| Compound | Functional | Remark | Energy per unit area to separate the interface into unrelaxed slabs [J/m²] | Equilibrium interlayer distance d$_{eq}$ [Å] | Contact work function [eV] | Vacuum level change (sheet-covered minus bare surface) [eV] |
|---|---|---|---|---|---|---|
| TiN(110)/α-In$_2$Se$_3$ monolayer (tetrahedral In down) | r2SCAN+rVV10 | the sheet didn't stay whole | 2.746 | 2.35 | 3.061 | 2.106 |
| graphite/MoSSe monolayer (Se side down) | r2SCAN+rVV10 | - | 0.336 | 3.49 | 4.283 | 0.991 |